Simulation summary

a 5-layer stack of BN in Ab Bc Ca Ac Ba stacking (stacking sequence read from the bottom up, capital letters denote anions) was studied in HSE06-D3(BJ) on r²SCAN+rVV10 geometries (remark: not checked against measurements), where its electrostatic potential difference (vacuum above minus vacuum below) equals 117.6 mV and its vertical 2D polarization (up is positive) equals 1.041 pC/m.
Within optB86b-vdW, an antiparallel bilayer of Bi2Se3 on InSe midway between AbbA BaCbA and AbbA CbAcB stacking (sites lettered from the bottom, anions in capitals, strained to a common lattice) (remark: not checked against measurements) is found to have an electrostatic potential difference (vacuum above minus vacuum below) of 0.0 mV.
Within HSE06-D3(BJ) on r²SCAN+rVV10 geometries, a bilayer of H-WSTe (Te-W-S from the bottom) on MoSe2 in AbA BcB stacking (anion positions in capital letters, lowest plane first, strained to remove the lattice mismatch) (remark: not checked against measurements) is found to have an electrostatic potential difference (vacuum above minus vacuum below) of -1430.8 mV.
a bilayer van der Waals heterostructure of HfS₂ on H-MoTe₂ in the antiparallel AbA AcB configuration (anion positions in capital letters, lowest plane first, strained to remove the lattice mismatch) was studied in HSE06-D3(BJ) on r²SCAN+rVV10 geometries (remark: not checked against measurements), where its electrostatic potential difference (vacuum above minus vacuum below) equals -110.2 mV.
an antiparallel bilayer of SnSe2 on HfSe2 in AbC BaC stacking (sites lettered from the bottom, anions in capitals, strained to a common lattice) was studied in HSE06-D3(BJ) on r²SCAN+rVV10 geometries (remark: not checked against measurements), where its electrostatic potential difference (vacuum above minus vacuum below) equals -55.6 mV.
an α-In₂Se₃ vdW bilayer stacked AcBbA BcCaB with fourfold coordination in the two inner cation planes (out-of-plane pressure of 8 GPa, stacking labeled bottom to top, anions in uppercase) was studied in optB86b-vdW (remark: not checked against measurements; a layer's own planes slip at some shifts, so it may keep its form only by symmetry; the stacking is a saddle in r2SCAN+rVV10 once the layers' own planes may shear), where its electrostatic potential difference (vacuum above minus vacuum below) equals -12.1 mV, its interlayer shear mode (SM) frequency for rigid layers equals 28.6 cm-1, its ω_LBM (rigid layers) equals 47.5 cm-1 and its site-averaged interlayer electrostatic potential difference φ_upper − φ_lower equals -4.1 mV.
a parallel bilayer of MoS2 in AbA BcB stacking (sites lettered from the bottom, anions in capitals) was studied in rev-vdW-DF2 in Quantum ESPRESSO on VASP's geometries (remark: not checked against measurements), where its electrostatic potential difference (vacuum above minus vacuum below) equals -63.0 mV.
a rhombohedral-stacked MoSe₂ bilayer in the AbA BcB configuration (out-of-plane pressure of 8 GPa, stacking labeled bottom to top, anions in uppercase) was studied in optB86b-vdW (remark: not checked against measurements), where its electrostatic potential difference (vacuum above minus vacuum below) equals -123.7 mV, its interlayer shear mode (SM) frequency for rigid layers equals 34.1 cm-1, its ω_LBM (rigid layers) equals 59.4 cm-1, its VB splitting at K (top two bands) equals 147 meV and its site-averaged interlayer electrostatic potential difference φ_upper − φ_lower equals -117.3 mV.
an antiparallel bilayer of HfSe2 in AbC AcB stacking (at +2% biaxial strain, sites lettered from the bottom, anions in capitals) was studied in optB86b-vdW (remark: not checked against measurements), where its electrostatic potential difference (vacuum above minus vacuum below) equals 63.5 mV, its interlayer shear mode (SM) frequency for rigid layers equals 11.7 cm-1, its ω_LBM (rigid layers) equals 26.6 cm-1 and its site-averaged interlayer electrostatic potential difference φ_upper − φ_lower equals 53.3 mV.
parallel bilayer GaSe with AbbA BccB stacking (stacking sequence read from the bottom up, capital letters denote anions) was studied in HSE06-D3(BJ) on r²SCAN+rVV10 geometries (remark: not checked against measurements), where its electrostatic potential difference (vacuum above minus vacuum below) equals -15.7 mV.
a bilayer of WSSe (Se-W-S from the bottom) on MoSe2 in AbA CaC stacking (sites lettered from the bottom, anions in capitals, strained to a common lattice) was studied in optB86b-vdW (remark: not checked against measurements), where its electrostatic potential difference (vacuum above minus vacuum below) equals -637.0 mV, its interlayer shear mode (SM) frequency for rigid layers equals 16.4 cm-1 and its ω_LBM (rigid layers) equals 27.8 cm-1.
a 3-layer stack of H-MoTe2 in AbA CaC AcA stacking (stacking sequence read from the bottom up, capital letters denote anions) was studied in HSE06-D3(BJ) on r²SCAN+rVV10 geometries (remark: not checked against measurements), where its electrostatic potential difference (vacuum above minus vacuum below) equals 51.3 mV and its vertical 2D polarization (up is positive) equals 0.454 pC/m.
a bilayer of α-In2Se3-type In2S3 (fourfold side down) midway between AbBcA BaAcB and AbBcA CbBaC stacking (stacking sequence read from the bottom up, capital letters denote anions) was studied in optB86b-vdW (remark: not checked against measurements; rough, as the gap is nearly or fully closed; a layer's own planes slip at some shifts, so it may keep its form only by symmetry), where its electrostatic potential difference (vacuum above minus vacuum below) equals -2593.7 mV.
Within optB86b-vdW, a bilayer of MoSSe (S-Mo-Se from the bottom) on MoSe2 midway between AbA BaB and AbA CbC stacking (sites lettered from the bottom, anions in capitals, strained to a common lattice) (remark: not checked against measurements) is found to have an electrostatic potential difference (vacuum above minus vacuum below) of 634.6 mV.
Within HSE06-D3(BJ) on r²SCAN+rVV10 geometries, an antiparallel bilayer of GaS on H-MoTe2 in AbA AccA stacking (anion positions in capital letters, lowest plane first, strained to remove the lattice mismatch) (remark: not checked against measurements) is found to have an electrostatic potential difference (vacuum above minus vacuum below) of 28.6 mV.
Within HSE06-D3(BJ) on r²SCAN+rVV10 geometries, a bilayer of GaSe-type In2SSe (Se-In-In-S from the bottom) on InSe in AbbA BccB stacking (sites lettered from the bottom, anions in capitals, strained to a common lattice) (remark: not checked against measurements) is found to have an electrostatic potential difference (vacuum above minus vacuum below) of -185.7 mV.
Within rev-vdW-DF2, a bilayer of WSSe (S-W-Se from the bottom) on MoSSe (Se-Mo-S from the bottom) midway between AbA BcB and AbA CaC stacking (anion positions in capital letters, lowest plane first, strained to remove the lattice mismatch) (remark: not checked against measurements) is found to have an electrostatic potential difference (vacuum above minus vacuum below) of 14.1 mV.
Within HSE06-D3(BJ) on r²SCAN+rVV10 geometries, an antiparallel bilayer of SnSe2 on ZrSe2 in AbC CbA stacking (anion positions in capital letters, lowest plane first, strained to remove the lattice mismatch) (remark: not checked against measurements) is found to have an electrostatic potential difference (vacuum above minus vacuum below) of 62.5 mV.
a rhombohedral-stacked WSe₂ bilayer in the AbA BcB configuration (out-of-plane pressure of 2 GPa, stacking labeled bottom to top, anions in uppercase) was studied in rev-vdW-DF2 (remark: not checked against measurements), where its electrostatic potential difference (vacuum above minus vacuum below) equals -79.0 mV, its interlayer shear mode (SM) frequency for rigid layers equals 19.8 cm-1, its ω_LBM (rigid layers) equals 34.5 cm-1, its VB splitting at K (top two bands) equals 94 meV and its site-averaged interlayer electrostatic potential difference φ_upper − φ_lower equals -76.2 mV.
1L-WS₂ on 1L-MoS₂ (R-type, AbA BcB) (anion positions in capital letters, lowest plane first, strained to remove the lattice mismatch) was studied in rev-vdW-DF2 (remark: not checked against measurements), where its electrostatic potential difference (vacuum above minus vacuum below) equals -25.2 mV, its interlayer shear mode (SM) frequency for rigid layers equals 20.0 cm-1 and its ω_LBM (rigid layers) equals 33.5 cm-1.
an anti-aligned PtS₂-on-GaS bilayer in the AbbA CbA registry (anion positions in capital letters, lowest plane first, strained to remove the lattice mismatch) was studied in rev-vdW-DF2 (remark: not checked against measurements), where its electrostatic potential difference (vacuum above minus vacuum below) equals -223.9 mV, its interlayer shear mode (SM) frequency for rigid layers equals 19.9 cm-1 and its ω_LBM (rigid layers) equals 27.7 cm-1.
an antiparallel bilayer of SnS2 on GaS midway between AbbA BaC and AbbA CbA stacking (anion positions in capital letters, lowest plane first, strained to remove the lattice mismatch) was studied in rev-vdW-DF2 (remark: not checked against measurements), where its electrostatic potential difference (vacuum above minus vacuum below) equals -50.4 mV.
bilayer PtSe₂ stacked AbC AcB with one layer rotated in plane by 180° (biaxially strained by -4%, stacking written from the bottom layer up, anion sites capitalized) was studied in rev-vdW-DF2 (remark: not checked against measurements), where its electrostatic potential difference (vacuum above minus vacuum below) equals 73.5 mV, its interlayer shear mode (SM) frequency for rigid layers equals 16.4 cm-1, its ω_LBM (rigid layers) equals 24.1 cm-1 and its site-averaged interlayer electrostatic potential difference φ_upper − φ_lower equals 61.6 mV.
bilayer SnSe₂ stacked AbC AcB with one layer rotated in plane by 180° (out-of-plane pressure of 1 GPa, stacking labeled bottom to top, anions in uppercase) was studied in HSE06-D3(BJ) on r²SCAN+rVV10 geometries (remark: not checked against measurements), where its electrostatic potential difference (vacuum above minus vacuum below) equals 23.2 mV.
parallel bilayer InSe with AbbA BccB stacking (biaxially strained by -1%, stacking written from the bottom layer up, anion sites capitalized) was studied in rev-vdW-DF2 (remark: not checked against measurements), where its electrostatic potential difference (vacuum above minus vacuum below) equals -13.7 mV, its interlayer shear mode (SM) frequency for rigid layers equals 12.7 cm-1, its ω_LBM (rigid layers) equals 23.0 cm-1 and its site-averaged interlayer electrostatic potential difference φ_upper − φ_lower equals -13.5 mV.
a parallel bilayer of SnS2 on HfS2 midway between AbC AbC and AbC BcA stacking (anion positions in capital letters, lowest plane first, strained to remove the lattice mismatch) was studied in optB86b-vdW (remark: not checked against measurements), where its electrostatic potential difference (vacuum above minus vacuum below) equals -25.1 mV.
a 4-layer stack of MoSi2N4 in AbBcBbA BcCaCcB CaAbAaC AbBcBbA stacking (stacking sequence read from the bottom up, capital letters denote anions) was studied in HSE06-D3(BJ) on r²SCAN+rVV10 geometries (remark: not checked against measurements), where its electrostatic potential difference (vacuum above minus vacuum below) equals 382.1 mV and its vertical 2D polarization (up is positive) equals 3.383 pC/m.
an H-stacked MoSe₂-on-WSe₂ bilayer in AbA BaB registry (anion positions in capital letters, lowest plane first, strained to remove the lattice mismatch) was studied in rev-vdW-DF2 (remark: not checked against measurements), where its electrostatic potential difference (vacuum above minus vacuum below) equals -39.6 mV, its interlayer shear mode (SM) frequency for rigid layers equals 17.1 cm-1 and its ω_LBM (rigid layers) equals 29.0 cm-1.
Within optB86b-vdW, a bilayer of H-WSTe (Te-W-S from the bottom) on WSe2 in AbA AbA stacking (anion positions in capital letters, lowest plane first, strained to remove the lattice mismatch) (remark: not checked against measurements) is found to have an electrostatic potential difference (vacuum above minus vacuum below) of -1337.3 mV.